Simulation summary

β-Co
functional: PBEsol
Debye temperature (elastic): 544.3 K
expt.: Debye temperature = 410 K (cubic)